Simulation summary

formula & symmetry & case & method & remark & result \\
\hline
Al2InGaSe4 & I222 & - & GGA-PBEsol & - & density of states within about 0.4 eV of the Fermi level 0.074 states/eV per atom \\
MoAl₅ & R3̄c & point defect v_Mo×, 48-atom host supercell & r2SCAN+rVV10 & - & density of states within about 0.4 eV of the Fermi level 0.257 states/eV per atom \\
Si-II & - & point defect Hᵢ×, 32-atom host supercell & GGA-PBE & doubtful: the k-mesh, or the interpolation on it, may be too coarse & density of states within about 0.4 eV of the Fermi level 0.384 states/eV per atom \\
FeMoAs₂ & Pmn2₁ & - & r²SCAN & - & density of states within about 0.4 eV of the Fermi level 0.522 states/eV per atom; spin polarisation near the Fermi level -31.18 %; largest spin moment on one atom 2.418 μB \\
MoRu & P6̄m2 & point defect Mo_Ru×, 36-atom host supercell & r²SCAN & - & density of states within about 0.4 eV of the Fermi level 0.955 states/eV per atom \\
cubic ReO₃ & Pm3̄m & - & GGA-PBE & doubtful & density of states within about 0.4 eV of the Fermi level 0.230 states/eV per atom \\
Al₃GaTe₃Se & Immm & - & r²SCAN & - & density of states within about 0.4 eV of the Fermi level 0.354 states/eV per atom \\
WGe₂ & I4/mmm & point defect Mo_W, substituted fraction x = 1/9 & GGA-PBEsol & - & density of states within about 0.4 eV of the Fermi level 0.268 states/eV per atom \\
Sr2CaHg3 & P-3m1 & - & GGA-PBEsol & - & density of states within about 0.4 eV of the Fermi level 0.638 states/eV per atom; Drude plasma energy (mean over directions) 4.863 eV; Drude plasma energy (in the basal plane) 4.844 eV; Drude plasma energy (along c) 4.901 eV; resistivity times mean free path, ρλ (mean over directions) 14.26 10⁻¹⁶ Ω m²; resistivity times mean free path, ρλ (in the basal plane) 14.40 10⁻¹⁶ Ω m² \\
Ag & Fm3̄m & point defect Pd_Ag, doped with 3.7% palladium & GGA-PBE & doubtful & density of states within about 0.4 eV of the Fermi level 0.340 states/eV per atom \\
Cd4Se3Te & P4/mmm & Cl substituting for Te, 1 in 4 & rev-vdW-DF2 & doubtful: the average over energy may be far from the value at the Fermi level itself, and can even change the other way & density of states within about 0.4 eV of the Fermi level 0.149 states/eV per atom \\
ordered Ta₀.₅Nb₀.₅C & P4/mmm & - & revTPSS & - & density of states within about 0.4 eV of the Fermi level 0.332 states/eV per atom \\
Fe₂Co₃Ni₃ & P4̄m2 & point defect Al_Co (next to 4 Co, 4 Fe and 4 Ni), doped with 8.33% aluminum & GGA-PBE & - & density of states within about 0.4 eV of the Fermi level 0.823 states/eV per atom; spin polarisation near the Fermi level -48.59 %; net spin moment of the cell 45.1 μB; largest spin moment on one atom 2.757 μB \\
Zr2CN & P4/mmm & Hf substituting for Zr (next to 2 C and 4 N), 1 in 16 & GGA-PBE & - & density of states within about 0.4 eV of the Fermi level 0.234 states/eV per atom \\
HfZrTi₄N₆ & C2/m & - & DFT-LDA & - & density of states within about 0.4 eV of the Fermi level 0.386 states/eV per atom \\
Ti₂CSn MAX phase & - & - & GGA-PBE & - & density of states within about 0.4 eV of the Fermi level 0.507 states/eV per atom \\
ordered In₀.₅Al₀.₅As & P3̄m1 & - & r2SCAN+D3(BJ) & - & density of states within about 0.4 eV of the Fermi level 0.316 states/eV per atom \\
W2GeSi3 & P2/m & Zn substituting for Ge, 1 in 4 & LAK & - & density of states within about 0.4 eV of the Fermi level 0.236 states/eV per atom \\
Ni8GeSi7 & Cm & Ag substituting for Ni (site 4 of 6), 12.5% Ag & DFT-LDA & - & density of states within about 0.4 eV of the Fermi level 0.334 states/eV per atom \\
ordered PtS₀.₅Se₁.₅ & Pm & point defect Ga_Pt (next to 2 S and 4 Se), substituted fraction x = 1/8 & rev-vdW-DF2 & - & density of states within about 0.4 eV of the Fermi level 0.217 states/eV per atom \\
ordered W₀.₂₅Mo₀.₇₅N & P3̄m1 & vanadium substitutional on W, substituted fraction x = 1/4 & RPBE & - & density of states within about 0.4 eV of the Fermi level 0.433 states/eV per atom \\
HfNb₃Al₂C₂ & P3m1 & - & LAK & - & density of states within about 0.4 eV of the Fermi level 0.329 states/eV per atom \\
β-NiGa & - & point defect Li_Ni, substituted fraction x = 1/16 & GGA-PBE & - & density of states within about 0.4 eV of the Fermi level 0.459 states/eV per atom \\
Hf₅ZrCN₅ & Cm & - & r²SCAN & - & density of states within about 0.4 eV of the Fermi level 0.264 states/eV per atom; energy of mixing from Hf6CN5 and Zr6CN5 in the C2/m structure -5.226 meV/atom \\